Calculated properties

At the r2SCAN meta-GGA level, the (101) surface of MgIn4Se7 (space group C2) shows a valence band maximum below the vacuum level of 6.35 eV.
At the r2SCAN meta-GGA level, Dy11Mn12C18 (space group I-43m) (remark: 4f moments left out; the magnetic order is undecided) shows a magnetization M of 0.07 Bohr magnetons per atom.
At the r2SCAN meta-GGA level, the (110) surface plane of Be$_2$PoTe (space group I$\bar{4}$2d) shows a valence band maximum below the vacuum level of 5.20 eV.
At the a fit to the RPA's screening (on r²SCAN's bands) level, chalcopyrite CuAlS$_2$ shows a screening wavenumber of 1.29 Å⁻¹.
At the r2SCAN meta-GGA level, Ag$_2$InAlO$_4$ (space group P$\bar{3}$m1) shows an incompressibility of 145 GPa.
At the r2SCAN meta-GGA level, hexagonal Ga3Cu2Dy (space group P6/mmm) shows an average volume per atom of 16.1 Å^3/atom.
According to r²SCANh, Be$_2$ZnAs$_2$ (space group P$\bar{4}$2$_1$m) has a calculated minimum vertical gap between the valence and conduction bands of 1.40 eV, a calculated density of 4.93 g/cm³ and a decomposition energy (negative if stable) of 5 meV per atom.
At the r2SCAN meta-GGA level, Sr3Ti3O8 (space group Cmmm) shows a calculated density of 4.96 g/cm³, a decomposition energy (negative if stable) of 14 meV per atom, a cohesive energy of 6.31 eV/atom and a density of states at the Fermi level of 0.22 per eV per atom.
At the r²SCAN+rVV10 level, the (20$\bar{3}$) surface plane of Te$_4$S (space group C2) shows a surface energy γ of 0.28 J/m².
According to r2SCAN meta-GGA, Rb$_4$K$_2$O (space group I4/mmm) has an absolute reflectance anisotropy between polarizations at 633 nm of 12 points, an average interband ε$_2$ from 800 to 2500 nm of 4.1, a mean absorption cross section per unit volume of a small sphere in water at wavelengths from 700 to 1350 nm of 65.0 μm² per μm³ and a mean absorption cross section per unit volume of a small sphere in water at wavelengths from 400 to 700 nm of 20.0 μm² per μm³.
According to r2SCAN meta-GGA, the (001) surface plane of Li$_6$Pd$_5$As (space group C2/m) has a surface energy γ of 0.97 J/m².
At the r2SCAN meta-GGA level, InSnS$_2$ (space group P4/mmm) shows a heat of formation of -0.45 eV/atom.
According to r²SCAN+D4, the (0001) surface plane of Y$_2$Hg$_9$Ge$_4$F$_{24}$ (space group P$\bar{3}$) (remark: perhaps lowered by a distortion) has a surface energy γ of 0.25 J/m².
At the r2SCAN meta-GGA level, NbWReS6 (space group P21/m) shows a heat of formation of -0.99 eV/atom.
At the r²SCAN+rVV10 level, HgCdSnS4 (space group I-4) shows a modulus of elasticity in shear of 16 GPa and an E of 42 GPa.
According to r2SCAN meta-GGA, the (10$\bar{1}$1) surface plane of ScMnCo$_4$Al$_2$ (space group R$\bar{3}$m) has a surface energy γ of 2.07 J/m².